First-principles data

crystal	space group	case	theory	remark	result
tetragonal Ag3Ni2Rh	P4/mmm	-	MACE-MPA-0 (machine-learned potential)	-	B_0 120 GPa
In2Ga3P3As2	R3m	+0.5% biaxial strain in the (11-20) plane	DFT (r2SCAN)	without LO-TO splitting	ω_max(Γ) 365 cm-1
hexagonal MoN2	P63/mmc	-	DFT (PBEsol)	-	theoretical band gap 1.1 eV
tetragonal ordered In0.4Ga0.4Al0.2As	I-4m2	-	DFT (r2SCAN)	-	lattice constant a 4.124 Å; unit-cell edge length c 29.34 Å; density 5.130 g cm⁻³; average nearest-neighbour interatomic distance 2.502 Å